DFT results

tetragonal Sr2NiIr3As4 in P-4m2 by r2SCAN → colour CIELAB (L*) 72, colour CIELAB (a*) 4, colour CIELAB (b*) 5, colour CIELAB (C*) 7
orthorhombic TbPd2Ga in Pnma by r2SCAN → plasma frequency 3.45 eV, rms Fermi velocity 4.01 ×10⁵ m/s, resistivity times mean free path 17.9 ×10⁻¹⁶ Ω m², lowest plasma frequency 2.92 eV, highest plasma frequency 4.20 eV, resistivity times mean free path along best axis 12.5 ×10⁻¹⁶ Ω m²
rhombohedral Rb3Tl3SnO8 in R-3m by HSE06 → calculated least direct gap 2.38 eV, calculated band gap with spin-orbit coupling 2.26 eV, calculated least direct gap with spin-orbit coupling 2.38 eV
monoclinic yttrium zirconate in P2_1 by r2SCAN → electron mass (along b) 2.3 m_e, electron mass (along a) 3.9 m_e, electron mass (normal to the ab plane) 28 m_e
monoclinic BaRuO4 in P2_1/c by r2SCAN → elastic constant (C44) 15.9 GPa, elastic constant (C55) 10.4 GPa, elastic constant (C66) 11.7 GPa, elastic constant (C15) 0.7 GPa, elastic constant (C25) -3.4 GPa, elastic constant (C35) -2.2 GPa
tetragonal BaEuAg2Te2F2 in P4mm by HSE06 → calculated least direct gap 2.14 eV
ZnGeN2 in I-42d by r2SCAN → mean Bader basin volume (Zn) 10.5 Å³, mean Bader basin volume (Ge) 8.6 Å³, mean Bader basin volume (N) 13.1 Å³
monoclinic CoNi3Rh2 in C2/m by r2SCAN → field gradient Vzz (Co) 4.61 ×10²¹ V/m², field gradient's asymmetry (Co) 0.40, quadrupole coupling size (Co) 46.8 MHz, highest NQR line (Co) 9.86 MHz, field gradient Vzz (Rh) 0.90 ×10²¹ V/m², field gradient's asymmetry (Rh) 0.43